ordered AuInTe1.5S0.5 in C2, #5 was studied in DFT-PBEsol, where its formation energy per atom equals -0.19 eV/atom. Within DFT-PBEsol, Ti2CrN3 in I4/mmm is found to have a formation energy per atom of -1.50 eV/atom.